DFT results

Crystal  Symmetry  Case  Method  Remark  Result  expt.
orthorhombic Sc2TaCo  Imm2  +1% isotropic strain within the (010) plane  DFT (r2SCAN)  -  distance from Co to its farthest first-shell neighbor 2.867 Å; lattice strain Δd/d0 of the (010) planes -0.487 %  -
CaRhCoP2  I-4m2  at 16 GPa  DFT (r2SCAN)  -  atomic volume 13.5 Å^3/atom  -
Ti2ZrC  P63/mmc  -  hybrid DFT (HSE06)  -  calculated electronic band gap 0.00 eV  -
monoclinic SnBi4S7  Cm  -4.5% [100] uniaxial strain, lateral dimensions fixed  hybrid DFT (HSE06)  -  calculated min. direct gap 0.838 eV; elastic strain energy 9.426 meV per atom; stress along the uniaxial loading direction (positive for tension) -2.542 GPa  -
stannite-type Cu2HgGeS4  -  -2% isotropic strain within the (110) plane  DFT (LDA)  -  calculated electronic band gap 0.21 eV  unstrained Cu2HgGeS4 (high-temperature orthorhombic, Pmn21): band gap 1.6 eV
hexagonal Li6AsSb  P-6m2  -  WC  -  elastic constant C13 2.26 GPa; elastic constant C33 83.58 GPa; elastic constant C44 19.17 GPa; Poisson's ratio from the Hill-averaged bulk and shear moduli 0.165; polycrystalline longitudinal elastic wave velocity vl 5.003 km s⁻¹; aggregate shear-wave velocity VS 3.169 km s⁻¹  -
Sn3PtS7Te  R3m  +2% uniaxial strain along [0001]  DFT (PBEsol)  -  electron effective mass 0.91 m_e  -
tetragonal Ba8LaYC10  P4  -  DFT (PBEsol)  -  E_f 1.19 eV/atom  -
rhombohedral Nb5Ga2C3  R-3m  -  DFT (r2SCAN)  -  E_f -0.67 eV/atom  -
hexagonal Hf3PdCoAuAl3  P-6  -  PET-OMat-S (machine-learned potential)  -  E_f -0.62 eV/atom  -
trigonal Sn5S7  P-3m1  +1.6% isotropic strain within the (0001) plane  DFT (LDA)  -  average DOS within approximately ±0.4 eV of the Fermi level 0.367 states/eV per atom; direction-averaged in-plane stress σip (positive for tension) 1.081 GPa  -
monoclinic C6H6Se6  P21/c  -  r2SCAN+SOC  doubtful  electron effective mass 1.96 m_e  -
hexagonal MoCo7  P-6m2  -  DFT (LDA)  -  net magnetic moment μ 0.77 μB per atom  -
orthorhombic SnBrI  Pnma  +1% isotropic strain within the (001) plane  evGW0@PBEsol  -  calculated min. direct gap 3.428 eV  -
CdHg3Te4  Amm2  -  vdW-DF  -  E_f -0.24 eV/atom  -
orthorhombic Tl3AgH4  Imm2  -  DFT (LDA)  -  calculated electronic band gap 0.00 eV  -